First-principles data

Calculations on BeTe (No. 216) with a calculation of effective masses (r²SCAN on HSE06+D3's structure, without spin-orbit coupling) yield a lightest principal electron mass of 0.36 mₑ, a maximum directional electron effective mass of 0.36 mₑ, a m*<sub>DOS</sub>,e of 0.99 mₑ, a vertical energy gap from the conduction band edge to the next band up of 0.70 eV, a minimum energy separation to the next conduction band for states near the CBM of 0.70 eV and an absolute CBM offset between spin channels of 0.00 eV.

Calculations on Hg3SbI2Cl (Pm) with r²SCAN+rVV10 yield a lightest principal electron mass of 0.06 mₑ, a maximum directional electron effective mass of 0.63 mₑ, a m*<sub>DOS</sub>,e of 0.23 mₑ, a vertical energy gap from the conduction band edge to the next band up of 0.66 eV, a minimum energy separation to the next conduction band for states near the CBM of 0.59 eV and an absolute CBM offset between spin channels of 0.00 eV.